Computed values

With PBE0-D3(BJ)/SMD//B3LYP-D4, we obtain for the cleavage of the Si–Si bond in the Si cluster model Si(OH)F2-SiH3 by aqueous OH⁻ (explicit solvation by 3 further H2O, 1 mol dm⁻³ etchant, by an associative mechanism) (remark: this method missed its lab check; the change with temperature is unreliable) a log10(k_Eyring/s⁻¹) per bond at 80 °C with 1 mol/L etchant of 5.2.
Calculations on Lu+Nb co-substituted HfO2 with the tetragonal P42/nmc structure (cation-site fractions: 3.12% Lu, 3.12% Nb) (σ = 0, single SQS configuration, Hf30LuNbO64) with r2SCAN (remark: not checked against measurements) yield a shortest pseudocubic lattice parameter of 5.062 Å, a pseudocubic lattice parameter b_pc, with a_pc ≤ b_pc ≤ c_pc of 5.066 Å and a longest pseudocubic lattice constant of 5.209 Å.
Calculations on interstitial Mo in anatase TiO2 (I41/amd) with r2SCAN with HSE06 band edges (remark: a lower state may be missing; a further charge may be stable) yield a q_max (stable charge states) of 6 e and a lowest stable net charge of 1 e.
With HSE06 on r2SCAN geometries, we obtain for an O atom (bonded to 2 Ga and 1 Zn at 1.81 to 1.98 Å) in InGaZnO4 in a low-density amorphous state at 4.75 g/cm³ (defect-free quenched configuration #5) (remark: such values missed their lab check; a learned potential made the glass) a ¹⁷O C_Q of 5.43 MHz.